{"formula": "CsTa(BO₃)₂", "sg": "R3̄m", "case": "temperature: 300", "xc": "DFT (r2SCAN)", "four-phonon contribution to the total scattering rate of heat-carrying phonons at 300 K (BTE, r2SCAN) [%]": 40, "phonon mean free path at 50% cumulative lattice thermal conductivity at 300 K (BTE, r2SCAN) [nm]": 2.3}
{"formula": "spinel HgIn₂S₄", "case": "temperature: 300", "xc": "DFT (r2SCAN)", "four-phonon contribution to the total scattering rate of heat-carrying phonons at 300 K (BTE, r2SCAN) [%]": 14, "phonon mean free path at 50% cumulative lattice thermal conductivity at 300 K (BTE, r2SCAN) [nm]": 10.5}
{"formula": "Rb6Cd8O11", "sg": "C2/c", "case": "temperature: 300", "xc": "DFT (r2SCAN)", "four-phonon contribution to the total scattering rate of heat-carrying phonons at 300 K (BTE, r2SCAN) [%]": 14, "phonon mean free path at 50% cumulative lattice thermal conductivity at 300 K (BTE, r2SCAN) [nm]": 5.6}
{"formula": "LiCaN", "sg": "Pnma", "xc": "DFT (r2SCAN)", "four-phonon contribution to the total scattering rate of heat-carrying phonons at 300 K (BTE, r2SCAN) [%]": 3}
{"formula": "PtO2", "sg": "C2/m", "case": "temperature: 300", "xc": "DFT (r2SCAN)", "four-phonon contribution to the total scattering rate of heat-carrying phonons at 300 K (BTE, r2SCAN) [%]": 3, "phonon mean free path at 50% cumulative lattice thermal conductivity at 300 K (BTE, r2SCAN) [nm]": 185.2}
{"formula": "Be₃Al₃C₃N", "sg": "R3m", "case": "temperature: 300", "xc": "DFT (r2SCAN)", "four-phonon contribution to the total scattering rate of heat-carrying phonons at 300 K (BTE, r2SCAN) [%]": 3, "phonon mean free path at 50% cumulative lattice thermal conductivity at 300 K (BTE, r2SCAN) [nm]": 63.3}
{"formula": "LiCaCl₃", "sg": "C2/m", "case": "temperature: 300", "xc": "DFT (r2SCAN)", "four-phonon contribution to the total scattering rate of heat-carrying phonons at 300 K (BTE, r2SCAN) [%]": 22, "phonon mean free path at 50% cumulative lattice thermal conductivity at 300 K (BTE, r2SCAN) [nm]": 8.8}
{"formula": "zircon-type NbBO₄", "case": "temperature: 300, grain: 20", "xc": "DFT (r2SCAN)", "four-phonon contribution to the total scattering rate of heat-carrying phonons at 300 K (BTE, r2SCAN) [%]": 2, "phonon mean free path at 50% cumulative lattice thermal conductivity at 300 K (BTE, r2SCAN) [nm]": 109.1}
{"formula": "LiBiPt₂O₄", "sg": "P4/nmm", "case": "temperature: 300", "xc": "DFT (r2SCAN)", "four-phonon contribution to the total scattering rate of heat-carrying phonons at 300 K (BTE, r2SCAN) [%]": 5, "phonon mean free path at 50% cumulative lattice thermal conductivity at 300 K (BTE, r2SCAN) [nm]": 73.8}
{"formula": "Mg2PtO4", "sg": "Imma", "case": "temperature: 300", "xc": "DFT (r2SCAN)", "four-phonon contribution to the total scattering rate of heat-carrying phonons at 300 K (BTE, r2SCAN) [%]": 3, "phonon mean free path at 50% cumulative lattice thermal conductivity at 300 K (BTE, r2SCAN) [nm]": 147.3}
{"formula": "YLF (LiYF₄)", "xc": "DFT (r2SCAN)", "four-phonon contribution to the total scattering rate of heat-carrying phonons at 300 K (BTE, r2SCAN) [%]": 8}
{"formula": "Na₂SrZnSb₂", "sg": "Pmc2₁", "case": "temperature: 300", "xc": "DFT (r2SCAN)", "four-phonon contribution to the total scattering rate of heat-carrying phonons at 300 K (BTE, r2SCAN) [%]": 18, "phonon mean free path at 50% cumulative lattice thermal conductivity at 300 K (BTE, r2SCAN) [nm]": 6.1}